DFT results

1. diffusion of Zn along the fcc Rh Σ5 (210)[001] symmetric tilt GB: DFT-r2SCAN (remark: this method missed its lab check) vacancy-mediated migration barrier of substitutional Zn on Rh sites along [001], as an Zn–vacancy pair 1.18 eV, vacancy-mediated migration barrier of substitutional Zn on Rh sites along [1-20], as an Zn–vacancy pair 1.44 eV, Zn interstitial(cy) migration barrier along [001] 1.23 eV, Zn interstitial(cy) migration barrier along [1-20] 1.69 eV